Relaxed structures from a DFT study of SiHMe3 adsorbed on hydroxylated monoclinic HfO2(001), with 7.6 bridging OH per nm²

They can include metastable forms and reference structures, such as a clean host or a free molecule. Learned potentials proposed many of the starting structures, and made any amorphous part.

A slab (C3H26Hf32O72Si), relaxed in r2SCAN+rVV10 with the first 36 atoms held:
134
Lattice="10.179 0 0 0 10.3684 0 0 0 32" pbc="T T F"
H 3.292 1.962 5
H 8.381 1.962 5.001
H 3.289 7.146 5
H 8.379 7.145 5
O 3.831 1.323 5.473
O 8.92 1.323 5.473
O 3.829 6.508 5.472
O 8.919 6.507 5.472
H 0.565 0.193 5.641
H 5.654 0.192 5.641
H 0.564 5.377 5.64
H 5.653 5.374 5.643
O 4.339 3.885 5.775
O 9.429 3.885 5.775
O 4.34 9.069 5.774
O 9.429 9.069 5.774
O 1.188 0.791 6.1
O 6.277 0.791 6.099
O 1.187 5.975 6.099
O 6.276 5.973 6.1
Hf 2.993 4.966 6.691
Hf 8.083 4.966 6.691
Hf 2.994 10.15 6.691
Hf 8.083 10.15 6.691
Hf 5.069 2.405 6.925
Hf 10.159 2.406 6.925
Hf 5.069 7.59 6.924
Hf 10.158 7.59 6.924
O 1.733 3.438 7.218
O 6.823 3.437 7.218
O 1.733 8.621 7.218
O 6.823 8.621 7.218
O 3.591 1.225 8.029
O 8.681 1.225 8.029
O 3.591 6.409 8.028
O 8.681 6.409 8.028
O 4.034 3.887 8.311
O 9.123 3.887 8.312
O 4.032 9.071 8.314
O 9.125 9.072 8.312
O 0.816 1.643 8.836
O 5.904 1.643 8.834
O 0.814 6.828 8.834
O 5.904 6.828 8.834
Hf 2.463 2.772 9.203
Hf 7.552 2.771 9.201
Hf 2.46 7.957 9.204
Hf 7.553 7.955 9.201
Hf 4.699 0.218 9.655
Hf 9.793 0.216 9.658
Hf 4.699 5.402 9.654
Hf 9.787 5.402 9.654
O 1.296 4.258 9.946
O 6.385 4.258 9.945
O 6.39 9.446 9.941
O 1.3 9.443 9.955
O 3.129 1.327 10.599
O 8.221 1.326 10.598
O 3.128 6.513 10.598
O 8.22 6.512 10.595
O 3.621 3.839 10.873
O 8.708 3.839 10.876
O 3.623 9.026 10.886
O 8.716 9.022 10.876
O 0.363 0.901 11.54
O 5.452 0.902 11.531
O 0.364 6.091 11.531
O 5.448 6.086 11.531
Hf 2.056 4.95 11.817
Hf 7.142 4.947 11.817
Hf 2.064 10.137 11.834
Hf 7.142 10.127 11.816
Hf 4.287 2.397 12.27
Hf 9.367 2.395 12.269
Hf 4.285 7.584 12.275
Hf 9.387 7.587 12.271
O 0.848 3.514 12.621
O 5.947 3.512 12.627
O 0.874 8.689 12.632
O 5.962 8.67 12.606
O 2.715 1.289 13.177
O 7.786 1.276 13.172
O 2.707 6.469 13.174
O 7.815 6.459 13.165
O 8.257 3.942 13.441
O 3.166 3.95 13.429
O 8.267 9.127 13.433
O 3.187 9.143 13.471
O 4.992 1.767 14.258
O 10.063 1.768 14.261
O 5.01 6.921 14.259
O 10.096 6.945 14.278
Hf 1.657 2.762 14.528
Hf 6.765 2.756 14.544
Hf 6.777 7.926 14.523
Hf 1.682 7.956 14.554
Hf 3.742 0.242 14.843
Hf 8.828 0.21 14.787
Hf 3.746 5.393 14.783
Hf 8.842 5.394 14.787
O 0.486 4.402 15.349
O 5.57 4.39 15.346
O 5.58 9.538 15.279
O 0.476 9.592 15.33
O 2.277 1.258 15.691
O 7.489 1.294 15.728
O 2.409 6.473 15.723
O 7.489 6.461 15.715
H 1.1 10.255 15.711
H 1.109 5.019 15.787
H 6.193 5.008 15.783
H 6.169 10.122 15.793
O 2.934 3.818 15.986
O 8.018 3.844 16.003
O 2.922 9.035 16.037
O 8.008 9.021 15.992
H 3.532 3.172 16.373
H 8.587 3.187 16.411
H 3.486 8.361 16.425
H 8.552 8.373 16.447
H 4.647 1.107 16.723
H 6.331 3.047 18.094
H 6.943 10.319 18.14
Si 4.772 1.121 18.228
H 4.676 3.603 18.376
H 5.633 9.17 18.406
H 2.679 10.229 18.545
H 2.384 1.595 18.594
C 5.404 2.829 18.631
C 6.001 10.164 18.669
C 3.073 0.81 18.913
H 5.605 2.912 19.703
H 6.201 10.174 19.744
H 3.088 0.785 20.005

A slab (C3H26Hf32O72Si), relaxed in r2SCAN+rVV10 with the first 36 atoms held:
134
Lattice="10.179 0 0 0 10.3684 0 0 0 32" pbc="T T F"
H 3.292 1.962 5
H 8.381 1.962 5.001
H 3.289 7.146 5
H 8.379 7.145 5
O 3.831 1.323 5.473
O 8.92 1.323 5.473
O 3.829 6.508 5.472
O 8.919 6.507 5.472
H 0.565 0.193 5.641
H 5.654 0.192 5.641
H 0.564 5.377 5.64
H 5.653 5.374 5.643
O 4.339 3.885 5.775
O 9.429 3.885 5.775
O 4.34 9.069 5.774
O 9.429 9.069 5.774
O 1.188 0.791 6.1
O 6.277 0.791 6.099
O 1.187 5.975 6.099
O 6.276 5.973 6.1
Hf 2.993 4.966 6.691
Hf 8.083 4.966 6.691
Hf 2.994 10.15 6.691
Hf 8.083 10.15 6.691
Hf 5.069 2.405 6.925
Hf 10.159 2.406 6.925
Hf 5.069 7.59 6.924
Hf 10.158 7.59 6.924
O 1.733 3.438 7.218
O 6.823 3.437 7.218
O 1.733 8.621 7.218
O 6.823 8.621 7.218
O 3.591 1.225 8.029
O 8.681 1.225 8.029
O 3.591 6.409 8.028
O 8.681 6.409 8.028
O 4.032 3.887 8.315
O 9.125 3.888 8.312
O 4.034 9.071 8.31
O 9.123 9.072 8.311
O 0.815 1.644 8.835
O 5.905 1.643 8.834
O 0.815 6.827 8.835
O 5.903 6.828 8.835
Hf 2.461 2.773 9.205
Hf 7.553 2.771 9.201
Hf 2.463 7.956 9.202
Hf 7.552 7.955 9.201
Hf 4.699 0.218 9.655
Hf 9.788 0.218 9.654
Hf 4.699 5.402 9.655
Hf 9.793 5.4 9.658
O 6.39 4.262 9.94
O 1.296 9.443 9.946
O 6.385 9.441 9.945
O 1.3 4.259 9.955
O 3.128 1.329 10.599
O 8.22 1.328 10.595
O 3.129 6.511 10.598
O 8.221 6.51 10.598
O 3.623 3.842 10.887
O 8.716 3.838 10.876
O 3.621 9.024 10.873
O 8.708 9.024 10.875
O 0.364 0.906 11.531
O 5.448 0.901 11.531
O 0.363 6.086 11.54
O 5.452 6.086 11.531
Hf 7.142 4.942 11.816
Hf 2.064 4.953 11.834
Hf 2.056 10.134 11.817
Hf 7.142 10.132 11.817
Hf 4.284 2.4 12.275
Hf 9.387 2.403 12.271
Hf 4.287 7.582 12.27
Hf 9.367 7.579 12.269
O 0.875 3.505 12.632
O 5.964 3.483 12.604
O 0.847 8.698 12.621
O 5.946 8.697 12.628
O 2.708 1.285 13.175
O 7.816 1.275 13.165
O 2.714 6.474 13.176
O 7.786 6.46 13.171
O 8.267 3.943 13.434
O 3.165 9.135 13.43
O 8.256 9.127 13.44
O 3.188 3.958 13.471
O 5.01 1.736 14.26
O 10.097 1.761 14.279
O 4.991 6.953 14.258
O 10.061 6.953 14.262
Hf 6.777 2.741 14.523
Hf 1.657 7.947 14.528
Hf 6.765 7.94 14.544
Hf 1.683 2.772 14.555
Hf 3.747 0.208 14.784
Hf 8.843 0.21 14.786
Hf 3.742 5.427 14.842
Hf 8.827 5.394 14.788
O 0.475 4.408 15.33
O 5.583 4.358 15.271
O 0.487 9.587 15.349
O 5.57 9.573 15.351
O 2.411 1.29 15.724
O 7.49 1.276 15.714
H 1.099 5.074 15.707
O 2.274 6.441 15.689
O 7.484 6.474 15.727
H 6.173 4.95 15.775
H 1.11 10.202 15.789
H 6.194 10.19 15.787
O 8.008 3.836 15.994
O 2.923 3.853 16.039
O 2.934 9.002 15.987
O 8.021 9.025 16
H 3.486 3.177 16.427
H 8.556 3.185 16.441
H 3.531 8.356 16.376
H 8.594 8.37 16.407
H 4.64 6.293 16.721
H 6.792 4.866 18.138
H 6.517 8.012 18.132
Si 4.759 6.27 18.227
H 5.356 3.869 18.374
H 4.932 8.744 18.391
H 2.546 5.231 18.518
H 2.428 6.987 18.585
C 5.832 4.811 18.655
C 5.566 7.895 18.656
C 3.031 6.132 18.898
H 6.021 4.781 19.731
H 5.758 7.952 19.731
H 3.036 6.095 19.99

A slab (C3H26Hf32O72Si), relaxed in r2SCAN+rVV10 with the first 36 atoms held:
134
Lattice="10.179 0 0 0 10.3684 0 0 0 32" pbc="T T F"
H 3.292 1.962 5
H 8.381 1.962 5.001
H 3.289 7.146 5
H 8.379 7.145 5
O 3.831 1.323 5.473
O 8.92 1.323 5.473
O 3.829 6.508 5.472
O 8.919 6.507 5.472
H 0.565 0.193 5.641
H 5.654 0.192 5.641
H 0.564 5.377 5.64
H 5.653 5.374 5.643
O 4.339 3.885 5.775
O 9.429 3.885 5.775
O 4.34 9.069 5.774
O 9.429 9.069 5.774
O 1.188 0.791 6.1
O 6.277 0.791 6.099
O 1.187 5.975 6.099
O 6.276 5.973 6.1
Hf 2.993 4.966 6.691
Hf 8.083 4.966 6.691
Hf 2.994 10.15 6.691
Hf 8.083 10.15 6.691
Hf 5.069 2.405 6.925
Hf 10.159 2.406 6.925
Hf 5.069 7.59 6.924
Hf 10.158 7.59 6.924
O 1.733 3.438 7.218
O 6.823 3.437 7.218
O 1.733 8.621 7.218
O 6.823 8.621 7.218
O 3.591 1.225 8.029
O 8.681 1.225 8.029
O 3.591 6.409 8.028
O 8.681 6.409 8.028
O 4.034 3.887 8.312
O 9.123 3.887 8.311
O 4.036 9.072 8.312
O 9.122 9.071 8.315
O 0.814 1.644 8.835
O 5.905 1.642 8.835
O 0.815 6.828 8.834
O 5.904 6.828 8.834
Hf 2.463 2.771 9.201
Hf 7.553 2.772 9.202
Hf 2.463 7.955 9.201
Hf 7.55 7.957 9.205
Hf 4.704 0.216 9.658
Hf 9.789 0.218 9.655
Hf 4.698 5.402 9.654
Hf 9.788 5.402 9.654
O 1.296 4.257 9.945
O 6.385 4.258 9.946
O 1.301 9.446 9.94
O 6.39 9.443 9.955
O 3.132 1.326 10.598
O 8.219 1.327 10.599
O 3.13 6.511 10.595
O 8.217 6.513 10.598
O 3.619 3.839 10.875
O 8.71 3.839 10.873
O 3.627 9.022 10.876
O 8.713 9.025 10.886
O 0.362 0.901 11.532
O 5.453 0.901 11.54
O 0.358 6.085 11.531
O 5.453 6.09 11.531
Hf 2.052 4.947 11.817
Hf 7.145 4.949 11.817
Hf 2.053 10.126 11.816
Hf 7.154 10.137 11.834
Hf 4.277 2.395 12.269
Hf 9.376 2.397 12.271
Hf 4.297 7.587 12.271
Hf 9.374 7.583 12.275
O 0.857 3.512 12.628
O 5.936 3.513 12.622
O 0.874 8.667 12.604
O 5.964 8.689 12.632
O 2.696 1.276 13.172
O 7.804 1.289 13.176
O 2.726 6.459 13.165
O 7.797 6.468 13.175
O 3.167 3.942 13.44
O 8.255 3.95 13.43
O 3.178 9.127 13.433
O 8.277 9.142 13.47
O 4.972 1.768 14.262
O 10.08 1.768 14.259
O 5.007 6.944 14.278
O 10.1 6.92 14.26
Hf 1.675 2.755 14.544
Hf 6.746 2.762 14.528
Hf 1.687 7.925 14.523
Hf 6.772 7.955 14.555
Hf 3.738 0.21 14.788
Hf 8.831 0.242 14.842
Hf 3.753 5.394 14.787
Hf 8.836 5.392 14.784
O 0.48 4.388 15.35
O 5.576 4.402 15.35
O 0.493 9.54 15.272
O 5.565 9.591 15.33
O 2.395 1.289 15.728
O 7.364 1.256 15.689
O 2.4 6.46 15.715
O 7.499 6.473 15.723
H 6.189 10.257 15.708
H 1.104 5.005 15.787
H 6.199 5.017 15.788
H 1.083 10.131 15.778
O 2.93 3.841 16.001
O 8.023 3.817 15.986
O 2.918 9.019 15.993
O 8.012 9.035 16.038
H 3.502 3.185 16.409
H 8.621 3.172 16.376
H 3.465 8.37 16.442
H 8.575 8.359 16.425
H 9.727 1.099 16.721
H 1.352 2.897 18.121
H 1.752 10.129 18.138
Si 9.846 1.084 18.227
H 9.918 3.563 18.393
H 0.357 9.077 18.375
H 7.673 10.33 18.522
H 7.49 1.712 18.587
C 0.41 2.74 18.651
C 0.795 10.037 18.656
C 8.125 0.881 18.901
H 0.608 2.804 19.725
H 0.986 10.014 19.732
H 8.134 0.844 19.993

A slab (C3H26Hf32O72Si), relaxed in r2SCAN+rVV10 with the first 36 atoms held:
134
Lattice="10.179 0 0 0 10.3684 0 0 0 32" pbc="T T F"
H 3.292 1.962 5
H 8.381 1.962 5.001
H 3.289 7.146 5
H 8.379 7.145 5
O 3.831 1.323 5.473
O 8.92 1.323 5.473
O 3.829 6.508 5.472
O 8.919 6.507 5.472
H 0.565 0.193 5.641
H 5.654 0.192 5.641
H 0.564 5.377 5.64
H 5.653 5.374 5.643
O 4.339 3.885 5.775
O 9.429 3.885 5.775
O 4.34 9.069 5.774
O 9.429 9.069 5.774
O 1.188 0.791 6.1
O 6.277 0.791 6.099
O 1.187 5.975 6.099
O 6.276 5.973 6.1
Hf 2.993 4.966 6.691
Hf 8.083 4.966 6.691
Hf 2.994 10.15 6.691
Hf 8.083 10.15 6.691
Hf 5.069 2.405 6.925
Hf 10.159 2.406 6.925
Hf 5.069 7.59 6.924
Hf 10.158 7.59 6.924
O 1.733 3.438 7.218
O 6.823 3.437 7.218
O 1.733 8.621 7.218
O 6.823 8.621 7.218
O 3.591 1.225 8.029
O 8.681 1.225 8.029
O 3.591 6.409 8.028
O 8.681 6.409 8.028
O 4.032 3.887 8.315
O 9.125 3.887 8.312
O 4.034 9.071 8.31
O 9.123 9.072 8.311
O 0.815 1.644 8.835
O 5.905 1.643 8.834
O 0.815 6.827 8.835
O 5.903 6.828 8.835
Hf 2.461 2.773 9.205
Hf 7.553 2.771 9.201
Hf 2.463 7.956 9.202
Hf 7.552 7.955 9.201
Hf 4.699 0.218 9.655
Hf 9.788 0.218 9.654
Hf 4.699 5.402 9.655
Hf 9.793 5.4 9.658
O 6.39 4.262 9.941
O 1.296 9.443 9.946
O 6.386 9.442 9.945
O 1.3 4.259 9.955
O 3.128 1.329 10.599
O 8.22 1.327 10.596
O 3.129 6.511 10.598
O 8.221 6.51 10.598
O 3.623 3.842 10.887
O 8.716 3.838 10.876
O 3.621 9.023 10.873
O 8.708 9.023 10.875
O 0.364 0.906 11.531
O 5.448 0.901 11.531
O 0.363 6.085 11.54
O 5.452 6.085 11.531
Hf 7.142 4.942 11.816
Hf 2.064 4.953 11.834
Hf 2.056 10.134 11.817
Hf 7.142 10.132 11.817
Hf 4.284 2.4 12.275
Hf 9.387 2.403 12.271
Hf 4.287 7.582 12.27
Hf 9.367 7.579 12.269
O 0.875 3.505 12.632
O 5.963 3.484 12.605
O 0.847 8.698 12.621
O 5.946 8.696 12.627
O 2.707 1.285 13.175
O 7.816 1.275 13.165
O 2.714 6.473 13.176
O 7.786 6.46 13.171
O 8.267 3.943 13.434
O 3.166 9.134 13.43
O 8.257 9.126 13.44
O 3.187 3.958 13.471
O 5.01 1.736 14.26
O 10.097 1.76 14.278
O 4.991 6.951 14.258
O 10.062 6.952 14.262
Hf 6.777 2.741 14.523
Hf 1.657 7.946 14.528
Hf 6.765 7.94 14.544
Hf 1.683 2.772 14.555
Hf 3.746 0.208 14.784
Hf 8.843 0.21 14.787
Hf 3.742 5.426 14.843
Hf 8.828 5.394 14.787
O 0.475 4.408 15.33
O 5.582 4.356 15.275
O 0.487 9.586 15.349
O 5.57 9.573 15.349
O 2.41 1.29 15.723
O 7.49 1.276 15.715
H 1.099 5.072 15.709
O 2.276 6.442 15.69
O 7.486 6.475 15.727
H 6.171 4.945 15.783
H 1.11 10.202 15.788
H 6.193 10.19 15.786
O 8.008 3.836 15.993
O 2.923 3.852 16.038
O 2.934 9.002 15.986
O 8.019 9.026 16.002
H 3.486 3.177 16.427
H 8.553 3.187 16.445
H 3.532 8.357 16.375
H 8.59 8.37 16.409
H 4.642 6.29 16.722
H 6.877 5.006 18.141
H 6.42 8.134 18.106
Si 4.768 6.289 18.227
H 5.503 3.928 18.388
H 4.796 8.771 18.382
H 2.615 5.133 18.535
H 2.403 6.879 18.589
C 5.483 7.961 18.64
C 5.923 4.898 18.662
C 3.053 6.061 18.907
H 6.117 4.886 19.738
H 5.684 8.031 19.712
H 3.064 6.031 19.999
